Crystal; Space group; System; Functional; Result
ZrPdCoO6; P312, #149; -; r²SCAN+U; "ρ 6.09 g/cm^3; ΔE vs. competing phases 112 meV atom⁻¹"
Sc3GaN4; Pmn21; -; r²SCAN; volume 11.5 Å3/atom
Hf2NiO5; P-1, #2; -; r²SCAN+U; "site magnetic moment (max.) 1.68 μ_B; saturation magnetic polarisation Js 0.00 T; lowest energy among non-FM spin configurations, referenced to FM -51 meV per magnetic atom"
AlMgCuTe3; P21, #4; -; r²SCAN+rVV10; volume 29.1 Å3/atom
Ga2Fe2Ge3; Pnma, #62; -; r²SCAN; "site magnetic moment (max.) 1.89 μ_B; saturation magnetic polarisation Js 0.00 T; absolute spin polarisation at the Fermi level 0.00 %; lowest energy among non-FM spin configurations, referenced to FM -81 meV per magnetic atom"
Ta2NbCo9; P-3m1; -; r²SCAN; "ρ 11.49 g/cm^3; ΔE vs. competing phases 39 meV atom⁻¹; cohesive energy (E_coh) 5.46 eV atom⁻¹; DOS at EF 0.67 per eV per atom"
A15 Nb3Al; Pm-3n; (100) surface; PBEsol; specific surface energy 2.34 J m⁻²
Cu2SrF6; C2/c, #15; -; r²SCAN; magnetic moment per atom 0.00 μ_B/atom